Simulation summary

Calculations on cubic Bi₃La₃O₁₁ (space group Pn3̄) with DFT (r2SCAN) yield a width of the transparency window above the lowest plasmon of 0.00 eV, a width of the energy window where the principal components of Re ε differ in sign of 0.00 eV, a chroma in the L*a*b* color space of 7, a CIE 1976 lightness (L*) of 48, an a* (+ red, − green) of 2 and a b* value of -7.
Calculations on tetragonal AlFe₄Si₃ (space group P4/mmm) with DFT (r2SCAN) yield a width of the transparency window above the lowest plasmon of 0.00 eV, a width of the energy window where the principal components of Re ε differ in sign of 0.00 eV, a chroma in the L*a*b* color space of 8, a CIE 1976 lightness (L*) of 75, an a* (+ red, − green) of -6 and a b* value of 4.6.
Calculations on Ca2AlTiO5 (space group Ima2) with DFT (r2SCAN) yield a width of the transparency window above the lowest plasmon of 3.49 eV, a width of the energy window where the principal components of Re ε differ in sign of 1.05 eV, a chroma in the L*a*b* color space of 6, a CIE 1976 lightness (L*) of 31, an a* (+ red, − green) of -2 and a b* value of -6.
Calculations on Ca4InO5 (space group I4/m) with r2SCAN+rVV10 yield a width of the transparency window above the lowest plasmon of 2.02 eV, a width of the energy window where the principal components of Re ε differ in sign of 1.48 eV, a chroma in the L*a*b* color space of 7, a CIE 1976 lightness (L*) of 39, an a* (+ red, − green) of 3 and a b* value of -6.
Calculations on tetragonal TiSc₄N₅ (space group I4/mmm) with r2SCAN+rVV10 yield a width of the transparency window above the lowest plasmon of 0.35 eV, a width of the energy window where the principal components of Re ε differ in sign of 0.00 eV, a chroma in the L*a*b* color space of 8, a CIE 1976 lightness (L*) of 58, an a* (+ red, − green) of -6 and a b* value of -5.
Calculations on Sr4Nb3O10 (space group I4/mmm) with DFT (r2SCAN) yield a width of the transparency window above the lowest plasmon of 2.73 eV, a width of the energy window where the principal components of Re ε differ in sign of 0.18 eV, a chroma in the L*a*b* color space of 68, a CIE 1976 lightness (L*) of 38, an a* (+ red, − green) of 63 and a b* value of 27.
With DFT (r2SCAN), we obtain for Ca3Zn (space group Cmcm) a width of the transparency window above the lowest plasmon of 0.00 eV, a width of the energy window where the principal components of Re ε differ in sign of 0.00 eV, a chroma in the L*a*b* color space of 2, a CIE 1976 lightness (L*) of 87, an a* (+ red, − green) of 1 and a b* value of 2.
With DFT (r2SCAN), we obtain for cubic SrMoO3 (space group Pm-3m) a width of the transparency window above the lowest plasmon of 1.42 eV, a chroma in the L*a*b* color space of 54, a CIE 1976 lightness (L*) of 81, an a* (+ red, − green) of -10, a b* value of 53 and a lowest plasma energy ħω_p over all polarisations of 2.03 eV.
With DFT (r2SCAN), we obtain for cubic In₅ZnO₈ (space group F4̄3m) a width of the transparency window above the lowest plasmon of 2.83 eV, a width of the energy window where the principal components of Re ε differ in sign of 0.00 eV, a chroma in the L*a*b* color space of 19, a CIE 1976 lightness (L*) of 18, an a* (+ red, − green) of -2 and a b* value of -19.
Calculations on rhombohedral CaSb₃O₆ (space group R3̄) with r2SCAN+rVV10 (remark: only of the mean ε) yield a width of the transparency window above the lowest plasmon of 0.00 eV.
Calculations on cubic AlFeCo₂ (space group Fm3̄m) with DFT (r2SCAN) yield a width of the transparency window above the lowest plasmon of 0.00 eV, a width of the energy window where the principal components of Re ε differ in sign of 0.00 eV, a chroma in the L*a*b* color space of 14, a CIE 1976 lightness (L*) of 86, an a* (+ red, − green) of -10 and a b* value of 9.
Calculations on tetragonal Zr₂YN₃ (space group I4/mmm) with DFT (r2SCAN) yield a width of the transparency window above the lowest plasmon of 0.17 eV, a width of the energy window where the principal components of Re ε differ in sign of 0.00 eV, a chroma in the L*a*b* color space of 79, a CIE 1976 lightness (L*) of 88, an a* (+ red, − green) of -7 and a b* value of 79.